the gas-phase dissociation NMe2⁺ (rearranged) → NMe⁺ (rearranged) + CH3 (parent molecule: dimethylaminyl radical) was studied in ωB97M-V//ωB97X-D3(BJ) (remark: not checked against measurements), where its fragmentation energy at 0 K equals 4.89 eV.